| Compound | Space group | System | Functional | Electronic density of states near the Fermi level (within about 0.2 eV) [states/eV per atom] |
|---|---|---|---|---|
| WMoN2(1 0 0) surface | Pnnm | 7.4 Å thick layer | DFT (PBEsol) | 0.424 |
| VWSi4 | Cmmm | (010) surface, 11.7 Å film | DFT (PBEsol) | 0.596 |